Simulation summary

At the PET-OMat-S (machine-learned potential) level, Y2Ni6AlTl3 (C2/m) shows a transverse speed of sound in a polycrystal of 2.148 km/s and an elastic Debye temperature of 276.6 K.
At the r2SCAN+SOC level, the neutral V<sub>Se</sub> defect (site 1 of 2) in In<sub>8</sub>Te<sub>3</sub>Se<sub>2</sub>S<sub>3</sub> (Cm) (48 atoms/cell) shows a density of states within about 0.4 eV of the Fermi level of 0.291 states/eV per atom.
At the r²SCAN level, the Al<sub>Zn</sub> defect (site 2 of 3) in Cd<sub>3</sub>HgZn<sub>3</sub>Te<sub>7</sub> (Cm) (sublattice concentration 1/9) shows a lattice constant a of 14.98 Å, a lattice constant b of 4.521 Å, a lattice constant c of 13.54 Å, a mean distance from the doped site to its 4 nearest neighbours of 2.663 Å and a change in volume per atom of 1.046 %.
According to OFR2, IrPdSi2 (P21/m) has a density of states within about 0.2 eV of the Fermi level of 0.232 states/eV per atom.
According to r²SCAN, stannite Cu<sub>2</sub>HgGeS<sub>4</sub> has a lattice constant a of 5.507 Å and a lattice constant c of 10.49 Å. Experimentally, it has a = 5.49, c = 10.55 Å (stannite, 300 K).
According to PET-OMat-S (machine-learned potential), Nb<sub>5</sub>Tl (Cmmm) has a shear modulus (Hill average) of 57.22 GPa, a Young's modulus (Hill average) of 152.9 GPa, a highest zone-centre vibration of the computed cell of 223.4 cm⁻¹, a Poisson's ratio (Hill average) of 0.336, a longitudinal speed of sound in a polycrystal of 4.871 km/s and a transverse speed of sound in a polycrystal of 2.422 km/s.
At the r²SCAN level, the (10-10) surface of CsMgI3 (P63/mmc) (7.0 Å film) shows a theoretical band gap of 4.18 eV. As measured, bulk CsMgI3 (CsNiCl3 type, P63/mmc) has a band gap of 4.8 eV (approximate value).
According to r2SCAN+rVV10, the Na<sub>Se</sub> defect in β-GaSe (sublattice concentration 1/16) (remark: doubtful: it includes the strain energy of another functional's geometry) has a substitution energy of 2.19 eV.